compound; space group; case; measured; method; remark; result
monoclinic Zr₂CN; C2/m; (010) face, 6.6 Å thin film; -; PET-OMat-S (machine-learned potential); -; surface energy 2.69 J/m2
2H-SiC; P63mc; -; band gap 3.3 eV (2H, indirect); r²SCAN+D3(BJ); -; "theoretical widest gap near the Fermi level 2.698 eV; theoretical gap between filled and empty levels 2.698 eV"
monoclinic ordered RbLiSe₀.₅S₀.₅; P2₁/m; neutral native selenium interstitial, 24-atom supercell; -; DFT-r2SCAN; -; largest shift of a host atom 1.237 Å
tetragonal thorium palladium silicide ThPd₂Si₂; I4/mmm; (100) face, 6.3 Å thin film; -; DFT-PBEsol; -; density of states within about 0.2 eV of the Fermi level 0.617 states/eV per atom
rhombohedral yttrium aluminum nitride YAl₃N₄; R-3m; -; -; DFT-HSE06; -; theoretical band gap 1.34 eV
trigonal Ag₃Li₃Cl₅Br; P3m1; neutral native silver interstitial, 36-atom supercell; -; DFT-PBE; -; "theoretical widest gap near the Fermi level 1.066 eV; theoretical gap between filled and empty levels 0.000 eV"
Lu2Al2GeSi; Imm2; -; -; DFT-PBE; -; density of states within about 0.2 eV of the Fermi level 0.197 states/eV per atom
orthorhombic Si₂CGe; Pmn2₁; aluminum incorporated on the silicon sublattice (4-fold site), site fraction 1/16; -; PBE+D3(BJ); doubtful: it includes the strain energy of another functional's geometry; substitution energy -0.96 eV
trigonal ordered Hf₀.₂Ti₀.₈Se₂; P-3m1; neutral vacant selenium site (site 4 of 5), 45 atoms per supercell, pure elements as reference; -; PBE+D3(BJ); -; formation energy 2.40 eV
YGaAl2N4; C2/m; (010) surface, 7.7 Å film; -; DFT-PBEsol; -; work function 4.17 eV
tetragonal copper arsenide Cu₂As; P4/nmm; -; -; DFT-r2SCAN; -; density of states within about 0.2 eV of the Fermi level 0.318 states/eV per atom
trigonal yttrium bromide YBr; P-3m1; 2D sheet, 1 layer thick; -; vdW-DF; doubtful: it includes the strain energy of another functional's geometry; formation energy -1.37 eV/atom